WInO4(010) (#14), film 7.2 angstroms in thickness
functional: r2SCAN+rVV10
electron work function: 5.30 eV

Hf5Mn4Ru(110) (#123), film 4.4 angstroms in thickness
functional: r2SCAN
electron work function: 4.04 eV

TiVRuSn(110) (#216), film 4.4 angstroms in thickness
functional: r2SCAN+D3(BJ)
electron work function: 4.27 eV

LaPtPdAl2(100) (#129), film 8.7 angstroms in thickness
functional: TM
electron work function: 3.89 eV